Relaxed structures from a DFT study of an ordered monolayer of the phosphonic acid C4H11O3P (R-PO(OH)2 → RPO3H* + ½ H2, R = butyl) on bare Mo(110)

They can include metastable forms, forms that only their symmetry keeps from distorting, and reference structures, such as a clean host or a free molecule. Many lattices were held, and may come from another functional. Learned potentials proposed many of the starting structures, and made any amorphous part.

A slab (8 C, 20 H, 28 Mo, 6 O and 2 P atoms), relaxed in rev-vdW-DF2 with the first 14 atoms held:
64
Lattice="4.538 10.2683 0 -3.6304 2.5671 0 0 0 36" pbc="T T F"
Mo -1.815 1.284 1
Mo -2.723 3.851 1
Mo 0 3.851 1
Mo -0.908 6.418 1
Mo 1.815 6.418 1
Mo 0.908 8.985 1
Mo 3.63 8.985 1
Mo 0 0 3.223
Mo -0.908 2.567 3.223
Mo -1.815 5.134 3.223
Mo 0.908 5.134 3.223
Mo 0 7.701 3.223
Mo 2.723 7.701 3.223
Mo 1.815 10.268 3.223
Mo 0.008 3.849 5.414
Mo -2.733 3.851 5.469
Mo -0.899 6.407 5.466
Mo 1.82 6.414 5.47
Mo 0.896 8.979 5.451
Mo 3.635 8.992 5.471
Mo 2.712 11.554 5.478
Mo -1.813 5.149 7.537
Mo -0.893 2.585 7.573
Mo 0.035 7.736 7.627
Mo 2.731 7.661 7.618
Mo 1.783 10.294 7.575
Mo 0.937 5.096 7.652
Mo -0.006 0.035 7.758
O -2.102 2.604 9.484
O 1.202 7.716 9.524
O 2.97 10.335 9.609
O 1.276 5.169 9.873
P 2.579 11.624 10.388
P 0.994 6.544 10.522
H -1.217 6.947 10.546
H 0.423 11.704 10.575
H 0.225 1.73 11.084
O -0.461 6.556 11.127
O 1.192 11.41 11.146
H -0.517 9.376 11.491
C -0.727 1.686 11.647
H -1.074 3.826 11.736
C 2.096 6.778 11.921
H 1.845 8.927 12.12
H -0.666 0.807 12.312
C -0.944 2.983 12.437
H 2.043 5.868 12.543
H 1.153 3.373 12.738
C 1.826 8.029 12.764
H -1.873 2.907 13.032
H 0.81 7.974 13.193
C 0.244 3.271 13.358
H 0.233 10.766 13.449
H -0.151 5.406 13.583
C 2.853 8.171 13.89
H 0.418 2.399 14.015
C 0.052 4.524 14.212
H 2.676 10.332 14.159
H 2.815 7.264 14.523
H 0.949 4.733 14.818
C 2.635 9.407 14.76
H -0.797 4.409 14.905
H 1.651 9.384 15.255
H 3.403 9.484 15.546

A slab (8 C, 20 H, 28 Mo, 6 O and 2 P atoms), relaxed in rev-vdW-DF2 with the first 14 atoms held:
64
Lattice="4.538 10.2683 0 -3.6304 2.5671 0 0 0 36" pbc="T T F"
Mo -1.815 1.284 1
Mo -2.723 3.851 1
Mo 0 3.851 1
Mo -0.908 6.418 1
Mo 1.815 6.418 1
Mo 0.908 8.985 1
Mo 3.63 8.985 1
Mo 0 0 3.223
Mo -0.908 2.567 3.223
Mo -1.815 5.134 3.223
Mo 0.908 5.134 3.223
Mo 0 7.701 3.223
Mo 2.723 7.701 3.223
Mo 1.815 10.268 3.223
Mo -1.81 1.296 5.425
Mo -2.72 3.846 5.443
Mo 0.009 3.857 5.477
Mo -0.907 6.401 5.456
Mo 1.824 6.417 5.472
Mo 0.901 8.986 5.475
Mo 3.617 8.985 5.468
Mo 0.004 7.699 7.55
Mo -0.031 0.022 7.557
Mo -0.933 2.547 7.554
Mo 1.842 10.311 7.581
Mo -1.816 5.078 7.657
Mo 0.936 5.106 7.689
Mo 2.721 7.737 7.767
O 1.189 7.807 9.48
O 0.603 10.304 9.464
O -2.016 5.06 9.831
O 1.113 5.002 9.954
P 0.823 9.041 10.346
H -1.232 3.975 10.446
P 0.936 3.625 10.631
H 2.353 5.836 10.634
O -0.585 3.271 10.85
H 3.047 9.4 10.924
O -0.479 8.74 11.181
C 2.122 9.382 11.53
H 1.834 11.529 11.597
H -0.831 6.256 12.041
H 2.195 8.507 12.2
C -1.912 6.182 12.252
C 1.966 10.693 12.309
H -0.458 0.765 12.525
H -2.087 5.179 12.682
H 1.263 5.689 12.717
H 1.058 10.653 12.939
C 1.3 4.715 13.235
C 3.192 10.97 13.181
H -1.611 2.852 13.338
H 0.283 4.516 13.614
H 3.364 10.11 13.856
C -1.471 1.984 14.002
H -0.326 7.503 13.978
C -1.342 7.384 14.398
H -0.566 2.161 14.607
H -2.33 1.936 14.691
H 2.031 6.939 14.815
H -1.335 6.43 14.956
C 1.997 5.975 15.35
H 0.999 5.882 15.807
H -0.894 8.585 16.164
